First-principles data

r2SCAN+rVV10 predicts that adsorbed H2S on the hydroxylated (001) surface of monoclinic ZrO2, with 7.5 bridging OH groups per nm² (coverage 0.93 per nm², intact) has a net Bader charge on the adsorbate of 0.06 e and a vacuum level shift on adsorption of -0.37 eV.

r2SCAN+rVV10 gives Ta(NtBu)(NEt2)3 adsorbed on Ge(100)-(2×1), with one Cl on each dimer atom (coverage 0.39 per nm², intact) (remark: the gap nearly closes, so it's sensitive to the cell and method) a deformation energy of the surface of 0.03 eV, a deformation energy of the adsorbate of 0.11 eV, an interaction energy of the deformed adsorbate and surface of -0.89 eV and a nonlocal dispersion term of the adsorption energy of -0.62 eV.

r2SCAN+rVV10 gives an unsupported 8-cation-layer (111) slab cleaved from ferroelectric o-HfO2 (Pca21) (polar axis c, with 1 × (F⁻ added on the positive face and O replaced by F on the negative face) per 45 Å² cell) (remark: not checked against measurements) a mean bond length of F bound to 1 cation (at the polarization's positive face) of 1.94 Å, a mean Bader charge of F bound to 1 cation (at the polarization's positive face) of -0.72 e, a mean bond length of O bound to 2 cations (at the polarization's positive face) of 1.98 Å, a mean Bader charge of O bound to 2 cations (at the polarization's positive face) of -1.24 e, a mean bond length of O bound to 3 cations (at the polarization's positive face) of 2.15 Å and a mean Bader charge of O bound to 3 cations (at the polarization's positive face) of -1.33 e.

HSE06 on r2SCAN geometries gives a Ga atom (bonded to 5 O at 1.90 to 1.99 Å) in amorphous Ga-Zn oxide (Ga:Zn = 2:1) (defect-free, quenched sample 1) (remark: such values missed their lab check; a learned potential made the glass) a quadrupole coupling C_Q of ⁷¹Ga of -14.8 MHz.

PBE0-D3(BJ)/SMD//B3LYP-D4 gives the etch reaction in which HCl in water breaks the Zn-O bond of Zn(OH)(H2O)2-OGa(OH)2(H2O) (a cluster mimicking IGZO, ITO or another oxide of In, Ga, Zn or Sn) (3 further explicit waters, etchant at 1 mol/L, its parts already together, a path on which the metal first binds the new group) (remark: this method missed its lab check; includes the metal's uptake of water; the metal may hold too few waters; forms with a further bridge, which can be much lower, were left out) a Gibbs energy of the reactant complex relative to the separated reactants (25 °C) of -60.1 kJ/mol, a Gibbs energy of the first transition state relative to the separated reactants (Zn-Cl forms, 25 °C) of -48.7 kJ/mol, a Gibbs energy of the intermediate relative to the separated reactants (with the bond whole and a new group other than water on the metal, 25 °C) of -81.5 kJ/mol, a Gibbs energy of the second transition state relative to the separated reactants (Zn-O breaks, 25 °C) of -49.7 kJ/mol and a Gibbs energy of the product complex relative to the separated reactants (25 °C) of -71.9 kJ/mol.

optB88-vdW//r2SCAN+rVV10 predicts that a full inhibitor layer of butylphosphonic acid (bound by BuPO3H2 → PC4H10O3* + H*) on wz-CoO(0001) with 5.7 bridging OH nm⁻², as a model of the native oxide on cobalt (1.40 nm² cell, 2.8 molecules per nm²) (remark: r2SCAN+rVV10 missed its lab check on layers' densities and losses; some protons have moved; this method nearly closes the oxide's gap) has a mean reaction energy per molecule of -3.04 eV.

r²SCAN predicts that the Co atom at the [1-210]-axis symmetric tilt grain boundary on the (20-21) plane of hcp Ru (one solute atom per 0.72 nm²) (remark: not checked against measurements; the host has moments that may be an artifact) has a free-surface segregation energy from a substitutional site in bulk Ru (negative if bound) (solute at its most stable site on either fracture surface) of -0.75 eV.

r²SCAN gives As at the Si position in β-Si3N4 (net spin 1 μB at charge 0 and 0 μB at charge -1, in a metastable form at charge 0) (remark: it has rearranged away from the named sites; one charge is never the lowest (negative U)) a mass-weighted displacement ΔQ between the charge states (0/-1) of 1.04 amu^½ Å and a largest displacement of an atom between the charge states (0/-1) of 0.10 Å.

r2SCAN on HSE06 geometries gives the F-P pair (F_i–P_N) in α-GaN (charge 0, spin 1/2, about Cs symmetry, nucleus: N with 4 Ga at 1.93 to 1.98 Å, 3.19 Å from the atom with the most spin) (remark: this charge is never the stable one; the sign means little, as η is near 1) a quadrupole coupling eQVzz/h of ¹⁴N of -0.36 MHz.

r2SCAN + T-matrix and Boltzmann transport predicts that N at the O position in α-Ga2O3 (R-3c) (charge -1, no free-carrier scattering, 1e20 defects/cm³, averaged over directions) (remark: this method missed its lab check on dopants that give free carriers; the defect's scattering is probably a little low) has a lattice thermal conductivity at 200 K of 27.1 W/(m K), a lattice thermal conductivity at 400 K of 11.5 W/(m K) and a lattice thermal conductivity at 600 K of 7.45 W/(m K).

DD-PBE0 on HSE06 geometries predicts that Cl at the N position in wurtzite AlN (charge +1, spin 1/2, about Cs symmetry, nucleus: Al with 4 N at 1.87 to 1.90 Å, 3.32 Å from the atom with the most spin) has a quadrupole coupling eQVzz/h of ²⁷Al of -1.87 MHz and a net spin on the atom (in its Voronoi cell) of 0.011 electrons.

ωB97M-V//ωB97X-D3(BJ) gives the gas-phase dissociation SiH2(PH3)⁺ → SiH2⁺ + PH3 (remark: not checked against measurements) a dissociation energy at 0 K of 2.49 eV.

PBEsol ΔSCF on HSE06 geometries predicts that a Si atom (bonded to 4 O at 1.61 to 1.62 Å; 5.8 Å into the amorphous SiO2 from the interface) in a stack of structural model 3 of SiO2 on (001)-oriented Si (remark: atoms' shifts narrowly missed their lab check; one small model of the interface; the frozen core made Si's shifts 12% too large in test molecules; includes this model's interface dipole) has a core-level Si 2p binding-energy shift (relative to the mean line inside the Si) of 3.87 eV, an initial-state part of the Si 2p shift (relative to the mean line inside the Si) of 1.51 eV and a final-state (screening) part of the Si 2p shift (relative to the mean line inside the Si) of 2.36 eV.

scalar-relativistic r2SCAN gives an isolated system of one neutral chlorine atom and one neutral barium atom (lowest electronic state found) a highest occupied orbital energy (2 Å apart) of -2.68 eV and a highest occupied orbital energy (2.2 Å apart) of -2.82 eV.

RPA@PBEsol//r2SCAN+rVV10 gives the reaction HF(g) → HF(surface, split or whole) on HF-adsorbed GaAs(110) (surface density 4.4 HF nm⁻², no preadsorbed species) (1.35 nm² cell) (remark: r2SCAN+rVV10 missed its lab check on metals) a mean reaction energy (from zero up to this coverage) of -0.92 eV.

r2SCAN with semicore states predicts that an O atom (bonded to 1 Ga and 3 Zn at 1.87 to 2.09 Å) in amorphous oxide of Ga and Zn in the atomic ratio 1:2 (defect-free, quenched sample 2) (remark: such values missed their lab check; a learned potential made the glass) has a quadrupole coupling C_Q of ¹⁷O of -3.21 MHz.

DLPNO-CCSD(T)/CBS//B3LYP-D4 plus ωB97M-V/SMD solvation predicts that F⁻-promoted aqueous Si-Si hydrolysis in Si(SiH3)(OH)2-SiH3 (Si cluster model) (3 further explicit waters, etchant at 1 mol/L, associative path) (remark: this method missed its lab check) has a Gibbs energy of the reactant complex relative to the separated reactants (25 °C) of 15.0 kJ/mol, a Gibbs energy of the first transition state relative to the separated reactants (Si-O forms and H transfer, 25 °C) of 77.8 kJ/mol, a Gibbs energy of the first intermediate relative to the separated reactants (adduct, 25 °C) of 71.9 kJ/mol, a Gibbs energy of the second transition state relative to the separated reactants (Si-Si breaks, 25 °C) of 74.2 kJ/mol, a Gibbs energy of the second intermediate relative to the separated reactants (with the bond broken and a new group on the center, 25 °C) of 54.6 kJ/mol and a Gibbs energy of the third transition state relative to the separated reactants (2 H transfers, 25 °C) of 56.7 kJ/mol.

rev-vdW-DF2 gives the elementary step MoOCl4* + * → MoCl4* + O* on Mo(321) (remark: this method puts whole depositions too far uphill) a reaction energy (each species adsorbed separately) of -0.59 eV.

HISS gives an interstitial O2 molecule in amorphous In-Ga-Zn oxide (In:Ga:Zn = 1:2:1) (at a site beside a void where it rests at charge 0 as a triplet O2 molecule, with O bonded to Zn at 2.37 Å, and O bonded to no metal) (remark: a learned potential made the glass; not checked against measurements, and a related check on crystals missed; one site in one model; includes a lasting rearrangement of the glass) a transition level below conduction band (0/-2) of 1.13 eV, a transition level below conduction band (0/-1) of 1.10 eV and a transition level below conduction band (-1/-2) of 1.17 eV.

a collision-limit estimate on r2SCAN-D4//PBE0-D3(BJ) gives the gas-phase reaction InCl2(OCH2CF3) → InCl2 + OCH2CF3 (remark: not checked against measurements) a log10 of an upper bound on the high-pressure rate constant in s⁻¹ (200 °C) of -11.4, a log10 of an upper bound on the high-pressure rate constant in s⁻¹ (300 °C) of -5.9 and a log10 of an upper bound on the high-pressure rate constant in s⁻¹ (400 °C) of -2.1.

PBE0-D3(BJ) on r2SCAN+rVV10 geometries gives one Ne atom in hybrid organosilica glass (SiCOH) with CH2 substituted for one in four bridging oxygens (simulation cell Si32C16O48H32) (at one cell's bottleneck, in a ring of 8 Si, 2 C and 6 O atoms, centred 2.15 Å from the nearest atom of the undisturbed glass, closest contact Ne to H 2.24 Å) (remark: not checked against measurements; the glass is a bond-switching model) a barrier to permeation (highest point of the easiest path through the glass, relative to the free gas) of 0.43 eV and a barrier to diffusion (highest point of the easiest path through the glass, relative to the lowest site) of 0.50 eV.

harmonic transition-state theory on optB88-vdW//rev-vdW-DF2 predicts that O2(ad) → 2 O(ad) on Ir(111) (EtCp precoverage: 1.2 nm⁻²) (1.61 nm² cell) (remark: the same calculation in rev-vdW-DF2 missed its lab check on clean surfaces' barriers; any barrier to entering the layer is left out) has a log10 of the reaction probability per collision from the gas (300 °C, if the layer doesn't block it) of 0.0.

RPBE//rev-vdW-DF2 predicts that the CH3CHCH* → CH3CCH* + H* step on the Si-terminated RhSi(011) slab (MnP prototype, axes b < a < c) (remark: not checked against measurements) has a reaction energy (each species adsorbed separately) of 0.44 eV.

transition-state theory on ωB97M-V//r2SCAN+rVV10 gives the reaction O-H* + Ru(cymene)(chd) → O-Ru(chd)(cymene·H)* (Ru(cymene)(chd) = (1,3-cyclohexadiene)(p-cymene)ruthenium) at a full inhibitor layer of (dimethylamino)trimethylsilane (bound by SiMe3(NMe2) + H* → SiC3H9* + C2H7N; 2.8 per nm²), less one molecule per cell, on amorphous SiO2 with 4.1 OH per nm² (1.45 nm² cell, gas at 10 Pa) (remark: not checked against measurements; one patch of a glass that a learned potential made; the slab has a lower form; with estimated vibrations) a log10 of the rate constant of the reaction from the adsorbed state in s⁻¹ (250 °C) of -12.9.